hexagonal HfVSe2Te2 (space group P-6m2, no. 187) | BEEF-vdW (remark: without LO-TO splitting) | highest Γ-point phonon frequency 289 1/cm